gas-phase oxidative addition WCp2 + N2H4 → W(NH2)2Cp2 / ωB97X-D3(BJ) / Hirshfeld charge of W in the first reactant 0.20 e / N–N distance of the second reactant's reacting bond 1.42 Å / Mayer bond order of the reactive nitrogen–nitrogen bond in reactant 2 1.08 / Hirshfeld atomic charge of N at the reaction center in reactant 2 -0.23 e